Computed values

compound  symmetry  system  theory  remark  result
hexagonal boron nitride  -  As incorporated on the N sublattice (As$_\text{N}$)  DD-RSH-CAM  further charges may be stable  (2+/+) level relative to the valence band maximum 0.46 eV
Sr$_2$AuIn$_5$  Cmcm  -  DFT-r2SCAN  -  principal component of the electric field gradient at the gold site 28.9 ×10²¹ V/m²; (V$_{xx}$ − V$_{yy}$)/V$_{zz}$ at the Au site 0.13; absolute value of the nuclear quadrupole coupling constant of gold 382 MHz; highest Au NQR frequency 191 MHz
BaFeF$_6$  R$\bar{3}$m  -  DFT-HSE06  -  calculated electronic band gap 1.16 eV
AgMo(SO4)2  C2/m  -  r²SCAN+U  -  net magnetic moment μ 0.00 μB/atom
iridium  P4$_2$/mnm  193Ir Mössbauer parameters  DFT-r2SCAN  -  iridium quadrupole splitting Δ 0.48 mm/s; principal component of the electric field gradient at the iridium site 3.10 ×10²¹ V/m²; (V$_{xx}$ − V$_{yy}$)/V$_{zz}$ at the Ir site 0.28
ordered Hg$_{0.25}$Cd$_{0.75}$S  Pmn2$_1$  -  r²SCAN + spin-orbit coupling  -  undoped Seebeck coefficient α at 600 K (scattering rate ∝ DOS) -963 uV/K
Sr$_6$PtN  C2/m  -  r²SCAN+rVV10  -  principal component of the electric field gradient at the nitrogen site -0.38 ×10²¹ V/m²; (V$_{xx}$ − V$_{yy}$)/V$_{zz}$ at the N site 0.12; absolute value of the nuclear quadrupole coupling constant of nitrogen 0.186 MHz; highest N NQR frequency 0.146 MHz
BaZn$_2$O$_3$  Immm  F incorporated on the O sublattice (F$_\text{O}$), site 2c at 0.5 0.5 0, in the growth that favours it most  r²SCAN with HSE06 band edges  further charges may be stable  E$_{form}$ (E$_F$ at midgap) 0.31 eV